Calculated properties

Compound, Symmetry, System, Method, Result
KBe4Sb3, P4/mmm, -, MS0, volume 22.1 Å³/atom
orthorhombic OsNO₂F₆, "Cmmm, orthorhombic", under 6 GPa pressure, r2SCAN+D3(BJ), lattice constant a 6.241 Å; lattice constant b 6.613 Å; lattice constant c 5.372 Å; density 5.245 g/cm³; mean distance to the nearest neighbour 1.647 Å; mean distance from the Os site to its 6 nearest neighbours 1.877 Å